First-principles data

[r2SCAN+D3(BJ)] alpha-N [Pa-3, no. 205]: energy relative to the Immm structure = -4.77 meV/atom
[HSE] orthorhombic LaO2 [Amm2, no. 38] (remark: doubtful: it includes the strain energy of another functional's geometry): energy relative to the Immm structure = -2.15 meV/atom
[GGA-PBEsol] CaO2 [Cmcm]: energy relative to the Immm structure = 43.30 meV/atom
[rVV10] cubic RuTi3 [Fm-3m, no. 225] (remark: doubtful): energy relative to the Immm structure = 115.5 meV/atom
[SevenNet-l3i5 (machine-learned potential)] cubic GaO [F-43m, no. 216]: energy relative to the Immm structure = 431.2 meV/atom